1. reaction (Cp)* → CHCHCHCHCH* on Ni/Si-terminated NiSi(010) (axes b < a < c): RPBE//rev-vdW-DF2 (remark: not checked against measurements; the surface itself rearranges) energy change of the surface reaction, each species adsorbed on its own 0.48 eV
2. gaseous GeH4, name: germane: ωB97M-V without VV10//ωB97X-D3(BJ) (remark: not checked against measurements) orientationally averaged static electronic polarizability 5.17 Å3
3. gas-phase reaction GeMe3(SiH3) → GeMe3 + SiH3: a collision-limit estimate on PBE0-D3(BJ) (remark: not checked against measurements) maximum possible log10 k∞ at 200 °C, k∞ in s⁻¹ -14.7, maximum possible log10 k∞ at 300 °C, k∞ in s⁻¹ -8.9, maximum possible log10 k∞ at 400 °C, k∞ in s⁻¹ -4.9
4. gas-phase reaction Zr(NMe2)3(dmae) → Zr(NMe2)3 + dmae, dmae: 2-dimethylaminoethoxo: PBE0-D3(BJ) Zr-O internuclear distance to the outgoing ligand in the undissociated reactant 1.999 Å, Zr-N internuclear distance to the outgoing ligand in the undissociated reactant 2.626 Å, sum of Wiberg-Mayer bond orders to the leaving ligand 1.02, Bader charge of the leaving ligand in the reactant -0.65 e, electronic dissociation energy with fragments kept at their geometries in the reactant 577 kJ mol⁻¹
5. amorphous InGaZnO4 (cooled at 270 K/ps), O atom (bonded to 2 In and 1 Zn; 3.01 Å from the defect) at interstitial H (charge -1; as a hydroxyl; nearest metals Ga at 2.5 Å, Zn at 2.6 Å, Ga at 2.6 Å, In at 2.8 Å and Ga at 3.0 Å): HSE06 on r²SCAN geometries (remark: such values missed their lab check; a learned potential made the glass; metals trap two of the electrons, and in HSE06 such forms are almost never as stable as charge +1; includes a lasting rearrangement of the glass) ¹⁷O NMR quadrupolar coupling parameter C_Q 3.95 MHz
6. thermal ALD of Mo on Mo(110) from MoCp(CO)2(NO), then O2, doses: 10 Pa for 2 s then 100 Pa for 10 s, with 5 s purges: a mean-field microkinetic model on RPBE//rev-vdW-DF2 (worse than guessing on published processes) (remark: this model missed its lab check; the model has no sink for the precursor's carbon, so any that stays limits growth; saturation is unsure, as dense layers rebuild the surface; no growth of Mo, with solid Mo4O11 favoured; that may be false, as this functional puts deposition too far uphill) net Mo atom uptake per ALD cycle at 100 °C 0.00 atoms/nm², net Mo atom uptake per ALD cycle at 200 °C 0.00 atoms/nm²
7. gas-phase dissociative electron attachment e⁻ + Me-amd → CH3NC(CH3)N + CH3⁻, parent molecule: the neutral radical of the N,N'-dimethylacetamidinato ligand: PBE0-D3(BJ)//ωB97X-D3(BJ) (remark: not checked against measurements) thermochemical onset at 0 K 3.21 eV
8. (0001) surface of β-Si3N4 bearing 6.0 NH2 and 6.0 NH per square nanometer, band of the N-H stretch of hydrogen-bonded NH bonded to two Si (2 modes per cell) at the reacting site after the step N-H* + SiMe2(NMe2)2 → N-SiMe(NMe2)2* + CH4, A_cell = 1.5 nm²: rev-vdW-DF2 (remark: not checked against measurements; the product may have lower forms) per-cell infrared absorption intensity for light polarized normal to the surface 45 km/mol
9. Mg_Si in CoSi(100) (Co/Si-terminated, site depth 4.4 Å): BEEF-vdW on rescaled rev-vdW-DF2 geometries (remark: the same calculation in rev-vdW-DF2 missed its lab check on pure metals; the clean slab may be magnetic) Mg_Si defect formation energy with chemical potentials from solid Mg and solid Si 1.39 eV
10. TaF2* → TaF* + F* on the Al-terminated Al3Ta(110) surface: harmonic transition-state theory on r²SCAN+rVV10//rev-vdW-DF2 (remark: the same calculation in rev-vdW-DF2 missed its lab check on barriers; DFT didn't follow the whole path) log10 of the rate constant of the forward reaction in s⁻¹ at 200 °C 4.1, log10 of the rate constant of the forward reaction in s⁻¹ at 300 °C 5.6, log10 of the rate constant of the forward reaction in s⁻¹ at 400 °C 6.6, base-10 logarithm of the per-site reverse rate constant in s⁻¹ at 300 °C and unit coverages 7.9
11. gas-phase dissociative ionization e⁻ + nPrNH2 → CH3CH2CHNH2 + H⁺ + 2 e⁻, parent molecule: propylamine: ωB97M-V//ωB97X-D3(BJ) thermochemical onset at 0 K 17.30 eV
12. diffusion of the O self-interstitial along the Σ5 (210)[001] symmetric tilt grain boundary in rock-salt MgO, with charge -2: r2SCAN (remark: not checked against measurements; no finite-size charge correction) diffusion barrier along [001] 0.14 eV, diffusion barrier along [1-20] 1.78 eV, lowest activation energy for migration along the boundary minus that in the bulk -0.20 eV